r²SCAN run on low-density amorphous InGaZnO₄ (5.53 g/cm³), Zn atom (bonded to 4 O; 3.83 Å from the defect) at an O vacancy (charge 0; the missing O was bonded to 3 In; nearest metals In at 1.8 Å, In at 2.3 Å, In at 2.3 Å, Ga at 3.6 Å and Zn at 3.6 Å) (remark: such values missed their lab check; a learned potential made the glass) finished: quadrupole coupling C_Q of ⁶⁷Zn = 27.6 MHz, field-gradient asymmetry η = 0.38